| Formula | Space group | Case | Functional | Remark | Result |
|---|---|---|---|---|---|
| B4CoFe3 | Pm | - | DFT-PBE | - | N(E) within ~0.2 eV of E_F 0.695 states/eV per atom; spin polarization P close to the Fermi level -71.72 %; maximum local spin moment 1.293 μ_B |
| CdSSe4 | Pmn21 | - | DFT-PBEsol | - | directionally averaged hole effective mass (harmonic mean) 0.544 m₀ |
| CrB-type CuZr | - | (100) biaxial strain, ε = -1.5% | EAM (force field) | doubtful: it relaxed to a cell whose proportions differ from the given one's by over 8% | mean atomic volume 18 Å^3/atom |
| MnNi2P | Fm-3m | - | DFT (LDA) | - | mean atomic volume 11 Å^3/atom |
| COW2 | P-6m2 | - | SevenNet-0 (machine-learned potential) | - | wavenumber of the lowest-lying optical phonon at the Brillouin zone centre (negative if imaginary) -276.0 cm⁻¹ |
| ordered CdSe0.5Te0.5 | R3m | (0001) biaxial strain, ε = -2% | DFT-PBEsol | - | energy difference ΔE with respect to the unstrained lattice 6.530 meV atom⁻¹; mean in-plane stress σ_∥ (positive = tensile) -1.587 GPa |
| GaAl3PSb3 | Cm | - | LAK | - | calculated band gap 0.9 eV |
| LaO3Sc | P3m1 | - | DFT (LDA) | - | directionally averaged hole effective mass (harmonic mean) 1.896 m₀ |
| AlGaPb6Zr10 | P-31m | - | LAK | doubtful: it includes the strain energy of another functional's geometry | ΔE_f -0.3 eV/atom |
| BiCu6Zn | Pmm2 | - | DFT-PBE | - | mean atomic volume 15 Å^3/atom |
| GeMg2O6Sn | R3 | at 8 GPa | GW (G0W0 from PBE) | - | calculated band gap 5.8 eV |
| CdSnO2 | P4/nmm | at 3 GPa | rev-vdW-DF2 | - | average electron effective mass 0.61 m₀ |